Computed values

formula; symmetry; case; method; remark; result
GeO2; Fm-3m; -; DFT (PBEsol); doubtful; density of states within about 0.2 eV of the Fermi level 0.016 states/eV per atom
TiSTe; P-3m1; -; LAK; -; density of states within about 0.2 eV of the Fermi level 0.289 states/eV per atom
MoSi₄C₅; P3m1; ε_[0001] = +1.5%, uniaxial; PW91; -; density of states within about 0.2 eV of the Fermi level 0.176 states/eV per atom
BaRuN₂; R3m; -; DFT (PBE); -; "density of states within about 0.2 eV of the Fermi level 0.559 states/eV per atom; mean Fermi velocity 2.638 10⁵ m/s"
HCoS₂; Cmcm; -; DFT (PBEsol); -; density of states within about 0.2 eV of the Fermi level 0.246 states/eV per atom
Ge₃Sn; Cmmm; -; r2SCAN meta-GGA; -; density of states within about 0.2 eV of the Fermi level 0.411 states/eV per atom
Pt₂Pd₂GeSi₃; Pm; -1.6% biaxial strain parallel to (001); r2SCAN meta-GGA; -; density of states within about 0.2 eV of the Fermi level 0.271 states/eV per atom
NbP; P63/mmc; -; rev-vdW-DF2; -; "density of states within about 0.2 eV of the Fermi level 0.513 states/eV per atom; mean Fermi velocity 4.339 10⁵ m/s; shear modulus (Hill average) 37.41 GPa; Young's modulus (Hill average) 102.9 GPa; energy relative to the I41md structure 483.1 meV/atom; Poisson's ratio (Hill average) 0.376"
Co2Ag3Cu; P2/m; at 4.5 GPa; DFT (PBEsol); -; "density of states within about 0.2 eV of the Fermi level 0.919 states/eV per atom; spin polarisation near the Fermi level -67.39 %; largest spin moment on one atom 1.682 μB"
C54 TiSi₂; Fddd; +1% biaxial strain parallel to (001); DFT (PBE); -; "density of states within about 0.2 eV of the Fermi level 0.372 states/eV per atom; energy relative to the unstrained cell 2.565 meV/atom; mean in-plane stress, positive in tension 3.116 GPa"
Sn2Ge3Si3; Cm; +1% uniaxial strain along [100], other dimensions held; vdW-DF2; -; "density of states within about 0.2 eV of the Fermi level 0.071 states/eV per atom; energy relative to the unstrained cell 0.874 meV/atom; uniaxial stress, positive in tension 0.956 GPa"
Heusler LiPd₂Ga; -; -; DFT (PBEsol); -; "density of states within about 0.2 eV of the Fermi level 0.439 states/eV per atom; mean Fermi velocity 6.308 10⁵ m/s"
Co₂NiSi₆; I4/mmm; -; WC; -; density of states within about 0.2 eV of the Fermi level 0.244 states/eV per atom
Mn₂ZnTe₃; P-3m1; ε_[0001] = -0.5%, uniaxial; DFT-LDA; -; "density of states within about 0.2 eV of the Fermi level 0.697 states/eV per atom; spin polarisation near the Fermi level -33.45 %; largest spin moment on one atom 3.413 μB; energy relative to the unstrained cell 0.102 meV/atom; uniaxial stress, positive in tension -0.303 GPa"
TaVC2; P4/mmm; -; optB86b-vdW; -; "density of states within about 0.2 eV of the Fermi level 0.510 states/eV per atom; mean Fermi velocity 5.136 10⁵ m/s; shear modulus (Hill average) 215.2 GPa; Young's modulus (Hill average) 526.3 GPa; elastic constant C11 600.5 GPa; elastic constant C12 221.1 GPa"
rock-salt ZrN; Fm-3m; -; DFT (PBE); -; "density of states within about 0.2 eV of the Fermi level 0.336 states/eV per atom; mean Fermi velocity 10.11 10⁵ m/s"